First-principles data

ordered Ga0.875Al0.125N (P3m1), carbon on the nitrogen site (C_N) (site 6 of 8), 4.17% C-doped by HSE06 hybrid DFT -> calculated gap between filled and empty levels 0.000 eV
SnSi2Ge3 (Cc), neutral vacant tin site (Va_Sn), 36-atom supercell by DFT-LDA -> calculated gap between filled and empty levels 0.000 eV
Ga7AsSb6 (Imm2), cadmium on the gallium site (Cd_Ga) (site 3 of 4), 1 of 14 replaced by HSE06 hybrid DFT -> calculated gap between filled and empty levels 0.000 eV
O2I (P21/c), neutral I vacancy (4-fold site), 24-atom cell by HSE06+D3(BJ) -> calculated gap between filled and empty levels 1.778 eV, net spin moment of the cell 1 μB, largest spin moment on one atom 0.262 μB
Bi5SbSe2Te7 (P1), neutral Bi interstitial, 30-atom cell by r2SCAN+D3(BJ) -> calculated gap between filled and empty levels 0.000 eV
ScInS3 (scandium indium sulfide) (Cc), phosphorus on the sulfur site (P_S) (next to 2 In and 1 Sc), 1 of 18 replaced by HSE06+D3(BJ) -> calculated gap between filled and empty levels 1.160 eV, net spin moment of the cell 1 μB, largest spin moment on one atom 0.464 μB
Mg2SiO4 (Cmc2_1), iridium on the magnesium site (Ir_Mg) (4-fold site), 1 of 12 replaced by DFT (PBEsol) -> calculated gap between filled and empty levels 1.053 eV
SrAl2P2 (strontium aluminum phosphide) (P6_3/mmc), neutral vacant phosphorus site (Va_P), 40-atom supercell by r2SCAN0 -> calculated gap between filled and empty levels 0.000 eV
Ta5Nb2N7 (P-6m2) by HISS+SOC -> calculated gap between filled and empty levels 0.029 eV
ZrMo2O8 (zirconium molybdenum oxide) (P-3m1), zinc on the molybdenum site (Zn_Mo), 16.7% Zn-doped by DD-RSH-CAM -> calculated gap between filled and empty levels 0.000 eV, net spin moment of the cell 4 μB, largest spin moment on one atom 1.912 μB
InGa7P2As6 (P1), neutral As vacancy (site 1 of 6), 32-atom cell by HSE06 hybrid DFT -> calculated gap between filled and empty levels 0.000 eV
SnGe2Te3 (Cm), neutral Te vacancy (site 1 of 6), 36-atom cell by DFT (PBEsol) -> calculated gap between filled and empty levels 0.000 eV
CoC14N2H18O5 (Pm), Cl substituting for O (site 1 of 5), 1 in 5 by HSE06 hybrid DFT -> calculated gap between filled and empty levels 1.343 eV, net spin moment of the cell 2 μB, largest spin moment on one atom 2.641 μB
CsAuCdTe2 (C2/m), Sb substituting for Te, 1 in 12 by r2SCAN meta-GGA -> calculated gap between filled and empty levels 0.000 eV
wurtzite AlN (P63mc), Nb substituting for Al, 1 in 24 by r2SCAN50 -> calculated gap between filled and empty levels 5.464 eV, net spin moment of the cell 2 μB
CuGeO3, neutral O vacancy (site 2 of 3) in a sheet, 30-atom cell by HSE12 (remark: not the ground state) -> calculated gap between filled and empty levels 2.479 eV, net spin moment of the cell 6 μB, largest spin moment on one atom 0.785 μB
V5S8 (vanadium sulfide) (C2/m), lithium on the vanadium site (Li_V) (site 1 of 3), 1 of 10 replaced by r2SCAN+rVV10 -> calculated gap between filled and empty levels 0.045 eV
CrBO4 (I-4) by HSE06 hybrid DFT -> calculated gap between filled and empty levels 2.438 eV, largest spin moment on one atom 1.031 μB
α-CuInSe2 by BEEF-vdW -> calculated gap between filled and empty levels 0.016 eV
Cu2CdSnS2Se2 (Fmm2) by HSE12s+SOC -> calculated gap between filled and empty levels 1.135 eV
In5Ga2PSb6 (Cm), neutral Ga vacancy (site 1 of 2), 42-atom cell by SCAN -> calculated gap between filled and empty levels 0.000 eV
Ca2ZrPbO6 (R3), Se substituting for O (site 1 of 2), 1 in 24 by DFT (PBEsol) -> calculated gap between filled and empty levels 1.310 eV
HCuTlSO5 (P2_1/m) by GW (G0W0@r2SCAN) -> calculated gap between filled and empty levels 4.454 eV
scheelite-type LuVO4 (I4_1/a), lanthanum on the vanadium site (La_V), 25% La-doped by HSE06 hybrid DFT -> calculated gap between filled and empty levels 2.245 eV, net spin moment of the cell 2 μB, largest spin moment on one atom 0.741 μB